Simulation summary

- Pt(111) whose terrace holds 3.7 F atoms per nm², etch step *PtF + *F → PtF2(g) (the Pt is an adatom, and takes F from the terrace), 1.07 nm² cell: RPBE//r²SCAN+rVV10 (remark: not checked against measurements; a higher saddle may lie on the way; its electronic state is in doubt) reaction barrier 0.27 eV
- Si(110), with one H on each top Si atom, reaction Si-H* + PH2(tBu) → Si-PH2* + isobutane (PH2(tBu) = (tert-butyl)phosphine), 1.25 nm² cell: ωB97M-V//r²SCAN+rVV10 (remark: r2SCAN+rVV10 missed its lab check on barriers; from a constrained structure, not a true saddle) activation energy from the adsorbed state 4.22 eV, ΔETS (vs. separated reactants) 3.85 eV
- amorphous SiO2 surface with an OH density of 4.1 nm⁻², reaction RuCpEt(CO)2 → Ru(C5H5)Et(CO)* + CO (RuCpEt(CO)2 = dicarbonyl(cyclopentadienyl)(ethyl)ruthenium), 1.45 nm² cell: r²SCAN+rVV10 (remark: this method missed its lab check on barriers; one patch of a glass that a learned potential made; the slab has a lower form) activation energy from the adsorbed state 2.42 eV, ΔETS (vs. separated reactants) 1.34 eV
- bare Mo(110), reaction C5H14NSi* + H2O → SiMe3(NMe2) + OH* at a full inhibitor layer of (dimethylamino)trimethylsilane (bound by SiMe3(NMe2) → SiC5H14N* + ½ H2; 2.0 per nm²), 1.54 nm² cell: optB88-vdW//r²SCAN+rVV10 (remark: r2SCAN+rVV10 missed its lab check on layers' densities and losses; includes a rearrangement of the surface) activation energy from the adsorbed state 0.45 eV
- otherwise H-saturated Si(110), reaction Cl* + H* → HCl(g) (recombinative desorption) at two bonded surface atoms (Si-Cl and Ge-H), 1.25 nm² cell: HSE06-D3(BJ)//r²SCAN+rVV10 with a ωB97M-V cluster correction (remark: r2SCAN+rVV10 missed its lab check on barriers) energy barrier 2.55 eV, reverse activation energy from the adsorbed products 0.13 eV, overall activation energy, largest rise from any state to a later one, with desorption included 2.75 eV
- Ge(100)-(2×1), with one H on each dimer atom, reaction Ge-H* + HfCl4 → Ge-Cl* + HfHCl3 (ligand's swap with surface hydrogen), 1.28 nm² cell: rev-vdW-DF2//r²SCAN+rVV10 (remark: not checked against measurements) activation barrier relative to the adsorbed state 1.10 eV, relative energy of the transition state (zero = separated reactants) 0.64 eV, reverse activation energy from the adsorbed products 0.09 eV, overall activation energy, largest rise from any state to a later one, with desorption included 1.69 eV
- bare Co(0001), reaction Ru(dmbd)(CO)3 → Ru(dmbd)(CO)2* + CO* (Ru(dmbd)(CO)3 = tricarbonyl(2,3-dimethylbutadiene)ruthenium), 0.84 nm² cell: r²SCAN+rVV10 (remark: this method missed its lab check on barriers) activation energy from the adsorbed state 0.09 eV, ΔETS (vs. separated reactants) -2.72 eV
- bare tungsten(110), reaction C6H13S* + H2O → HexSH + OH* at a full inhibitor layer of hexanethiol (bound by HexSH → C6H13S* + ½ H2; 6.1 per nm²), 1.48 nm² cell: RPBE//r²SCAN+rVV10 (remark: r2SCAN+rVV10 missed its lab check on layers' densities and losses; a higher saddle may lie on the way; an unconfirmed saddle; includes a rearrangement of the surface; the reference surface relaxed to a lower form; the saddle may be that of another motion) activation energy from the adsorbed state 0.74 eV